CoSi2 in I4/mmm, at 4 GPa
functional: SevenNet-l3i5 (machine-learned potential)
enthalpy relative to the P-3m1 structure: -108.5 meV/atom